Simulation summary

Hf2NbInC [P4/mmm] by PET-OMat-S (machine-learned potential) -> elastic stiffness coefficient c44 42.64 GPa, ν_H 0.339, polycrystalline longitudinal sound velocity 4.500 km/s, transverse wave speed c_T in a polycrystalline solid 2.221 km/s, θ_D from elastic constants 283.8 K
InScYMg [F-43m, #216] by SG4 -> elastic stiffness coefficient c44 62.88 GPa, ν_H 0.273
Sc2PSe [P4/mmm, #123] by PET-OMAD-S (machine-learned potential) -> elastic stiffness coefficient c44 37.68 GPa, ν_H 0.234, polycrystalline longitudinal sound velocity 6.077 km/s, transverse wave speed c_T in a polycrystalline solid 3.579 km/s, θ_D from elastic constants 444.2 K
Zn3Cd4S5Te2 [R3m, #160] by Stillinger-Weber (force field) -> elastic stiffness coefficient c44 27.25 GPa, ν_H 0.315, polycrystalline longitudinal sound velocity 4.887 km/s, transverse wave speed c_T in a polycrystalline solid 2.538 km/s, θ_D from elastic constants 290.3 K
Ta3C2S [P63/mmc, #194] by MACE-MPA-0 (machine-learned potential) -> elastic stiffness coefficient c44 104.4 GPa, ν_H 0.331, polycrystalline longitudinal sound velocity 5.593 km/s, transverse wave speed c_T in a polycrystalline solid 2.814 km/s, θ_D from elastic constants 402.7 K
InCuIrZr [F-43m, #216] by DFT-PBEsol -> elastic stiffness coefficient c44 73.30 GPa, ν_H 0.388, polycrystalline longitudinal sound velocity 4.418 km/s, transverse wave speed c_T in a polycrystalline solid 1.893 km/s, θ_D from elastic constants 249.6 K
In2Al5As7 [R3m] by PET-MAD-S 1.6 (machine-learned potential) -> elastic stiffness coefficient c44 30.74 GPa, ν_H 0.271, empirically estimated Vickers hardness 5.230 GPa, polycrystalline longitudinal sound velocity 5.054 km/s, transverse wave speed c_T in a polycrystalline solid 2.832 km/s, θ_D from elastic constants 323.5 K
In4Al4SbAs7 [R3m] by PET-MAD-S 1.6 (machine-learned potential) -> elastic stiffness coefficient c44 27.25 GPa, ν_H 0.286, empirically estimated Vickers hardness 4.539 GPa, polycrystalline longitudinal sound velocity 4.577 km/s, transverse wave speed c_T in a polycrystalline solid 2.505 km/s, θ_D from elastic constants 279.7 K
HfIn2ZnO6 [R3, #146] by MACE-MPA-0 (machine-learned potential) -> elastic stiffness coefficient c44 42.62 GPa, ν_H 0.343, polycrystalline longitudinal sound velocity 5.305 km/s, transverse wave speed c_T in a polycrystalline solid 2.593 km/s, θ_D from elastic constants 373.2 K
MnKF2Cl2 [P4/mmm, #123] by PET-OMat-S (machine-learned potential) -> elastic stiffness coefficient c44 13.92 GPa, ν_H 0.288, polycrystalline longitudinal sound velocity 5.019 km/s, transverse wave speed c_T in a polycrystalline solid 2.739 km/s, θ_D from elastic constants 328.2 K
Zn3MgCa2 [R-3m, #166] by PET-MAD-S 1.6 (machine-learned potential) -> elastic stiffness coefficient c44 22.93 GPa, ν_H 0.243, polycrystalline longitudinal sound velocity 4.417 km/s, transverse wave speed c_T in a polycrystalline solid 2.573 km/s, θ_D from elastic constants 305.8 K
CuNiMg2 [Fm-3m, #225] by DFT-PBEsol -> elastic stiffness coefficient c44 71.99 GPa, Drude plasma energy ħω_p averaged over directions 7.152 eV, directionally averaged resistivity–mean free path product 7.971 10⁻¹⁶ Ω m², ν_H 0.309
Ga2Al3As4Bi [R3m, #160] by DFT-PBEsol -> elastic stiffness coefficient c44 29.13 GPa, ν_H 0.275, polycrystalline longitudinal sound velocity 4.625 km/s, transverse wave speed c_T in a polycrystalline solid 2.577 km/s, θ_D from elastic constants 294.3 K
AlAgPdHf [F-43m, #216] by DFT-HSE06 -> elastic stiffness coefficient c44 56.45 GPa, ν_H 0.402
In2ZnTi [P4/mmm, #123] by DFT-PBEsol (remark: doubtful: differences from other cells or methods may come from unequal k-meshes, smearings or other settings) -> elastic stiffness coefficient c44 53.67 GPa
SnCaS2 [P4/mmm, #123] by PET-MAD-S 1.6 (machine-learned potential) -> elastic stiffness coefficient c44 19.01 GPa, ν_H 0.279, polycrystalline longitudinal sound velocity 5.050 km/s, transverse wave speed c_T in a polycrystalline solid 2.798 km/s, θ_D from elastic constants 321.3 K
Co4Mn [I4/m, #87] by MEAM (force field) -> elastic stiffness coefficient c44 91.24 GPa, frequency of the highest optical mode at Γ in the computed cell 246.9 cm⁻¹, ν_H 0.327, polycrystalline longitudinal sound velocity 5.763 km/s, transverse wave speed c_T in a polycrystalline solid 2.921 km/s, θ_D from elastic constants 436.3 K
Al4ScN5 [I4/m, #87] by PET-MAD-S 1.6 (machine-learned potential) -> elastic stiffness coefficient c44 244.3 GPa, ν_H 0.176, polycrystalline longitudinal sound velocity 10.99 km/s, transverse wave speed c_T in a polycrystalline solid 6.892 km/s, θ_D from elastic constants 1091 K
LiNa2As [P63/mmc, #194] by PET-MAD-S 1.6+D3(BJ) (machine-learned potential) -> elastic stiffness coefficient c44 19.23 GPa, ν_H 0.166, polycrystalline longitudinal sound velocity 4.835 km/s, transverse wave speed c_T in a polycrystalline solid 3.060 km/s, θ_D from elastic constants 364.6 K
WCoF6 [R-3, #148] by PET-OMat-S (machine-learned potential) -> elastic stiffness coefficient c44 28.66 GPa, ν_H 0.220, polycrystalline longitudinal sound velocity 3.231 km/s, transverse wave speed c_T in a polycrystalline solid 1.935 km/s, θ_D from elastic constants 259.6 K
RuPtW [P4/nmm, #129] by PET-OMat-S (machine-learned potential) -> elastic stiffness coefficient c44 94.13 GPa, ν_H 0.321, polycrystalline longitudinal sound velocity 4.758 km/s, transverse wave speed c_T in a polycrystalline solid 2.446 km/s, θ_D from elastic constants 329.2 K
HgNi2FeN [P4/mmm, #123] by DFT-PBEsol -> elastic stiffness coefficient c44 75.76 GPa, largest local magnetic moment (spin contribution) 2.023 μ_B, ν_H 0.329, polycrystalline longitudinal sound velocity 5.227 km/s, transverse wave speed c_T in a polycrystalline solid 2.640 km/s, θ_D from elastic constants 393.3 K
VTaGe [P4/nmm, #129] by MACE-MPA-0 (machine-learned potential) (remark: doubtful: the cell is unstable against strain in DFT) -> elastic stiffness coefficient c44 76.82 GPa, ν_H 0.323
Zr6CoIn2 [P-62m] by SevenNet-l3i5 (machine-learned potential) -> elastic stiffness coefficient c44 26.61 GPa, ν_H 0.389, polycrystalline longitudinal sound velocity 4.252 km/s, transverse wave speed c_T in a polycrystalline solid 1.812 km/s, θ_D from elastic constants 218.8 K